DFT results

Formula  Space group  Functional  Result
NiRhIrPd  P4mm  r2SCAN with spin–orbit coupling  orbital moments (spins along a, Ir) 0.011 μB; orbital moments (spins along a, Pd) 0.024 μB
La2MnAgC  P4/mmm  r2SCAN with spin–orbit coupling  orbital moments (spins along c, Mn) -0.006 μB; orbital moments (spins along a, Mn) 0.003 μB
LaYCo2  Pmc2_1  r2SCAN with spin–orbit coupling  orbital moments (spins along c, La) -0.012 μB; orbital moments (spins along c, Y) -0.009 μB; orbital moments (spins along a, La) -0.012 μB; orbital moments (spins along a, Y) -0.006 μB
Co2Ni3Ir  C2/m  r2SCAN with spin–orbit coupling  orbital moments (spins along [103], Ir) 0.093 μB; orbital moments (spins along [4 0 −1], Ir) 0.096 μB
CrMnP  P-62m  r2SCAN with spin–orbit coupling  orbital moments (spins along c, Cr) -0.005 μB; orbital moments (spins along c, Mn) 0.014 μB; orbital moments (spins along a, Cr) -0.003 μB; orbital moments (spins along a, Mn) 0.013 μB
CrCoNi6  Amm2  r2SCAN with spin–orbit coupling  orbital moments (spins along a, Co) 0.084 μB
MgNiIr2  C2/m  r2SCAN with spin–orbit coupling  orbital moments (spins along [1 0 0.94], Ni) 0.047 μB; orbital moments (spins along [1 0 0.94], Ir) 0.011 μB; orbital moments (spins along b, Ni) 0.015 μB; orbital moments (spins along b, Ir) 0.052 μB
ScMn2SiC  Cmcm  r2SCAN with spin–orbit coupling  orbital moments (spins along a, Sc) -0.005 μB; orbital moments (spins along a, Mn) 0.017 μB; orbital moments (spins along c, Sc) -0.005 μB; orbital moments (spins along c, Mn) 0.016 μB